At the rev-vdW-DF2 level, GeSi2N4 (Imma) shows a theoretical bandgap of 1.94 eV. At the DFT-r2SCAN level, Nb4TiZrSi12 (P2) shows a density ρ of 5.295 g/cm^3, an average nearest-neighbor distance of 2.568 angstrom, a lattice constant a of 4.808 angstrom, a lattice parameter b of 6.625 angstrom, a length of lattice vector c of 8.346 angstrom and a lattice angle β of the conventional cell of 90.08 deg. According to DFT-PBE, Fe2BiLaO6 (R32) (no spin) (remark: doubtful: it includes the strain energy of another functional's geometry) has an energy difference E − E(FM start) of 631.6 meV per Fe atom. According to DFT-PBE, Sn2CGe (P3m1) (-1% uniaxial strain along [0001]) has a density of states N(E) averaged over approximately EF ± 0.2 eV of 0.206 states/eV per atom, an average Fermi velocity of 3.731 10⁵ m/s, an E_strain of 0.969 meV atom⁻¹ and an axial stress under uniaxial loading (tensile positive) of -1.375 GPa.